DFT results

Crystal	Space group	Case	Functional	Formation energy per atom [eV per atom]	lab value
nickel aluminum silicide (NiAlSi)	I4/mmm, tetragonal	-	r²SCAN	-0.40	-
sodium vanadium oxide (Na2V3O7)	P-3, trigonal	-	r²SCAN+U	-2.42	-
scandium chromium nitride (ScCrN2)	R-3m, rhombohedral	-	r²SCAN+rVV10	-1.62	-
CuHAsO4	Pc	-	r²SCAN	-1.05	-
barium cobalt titanium oxide (Ba4CoTi3O11)	P4/mmm, tetragonal	-	r²SCAN	-3.10	-
Mg(OH)Cl	P63mc	no spin	PBE	-1.81	Mg(OH)Cl (phase not stated): formation enthalpy -799.2 kJ/mol (298 K)
calcium tin sulfide (CaSnS2)	I41/amd, tetragonal	-	vdW-DF-cx	-1.37	-
strontium technetium oxide (SrTc2O8)	I-4, tetragonal	-	PBE	-1.85	-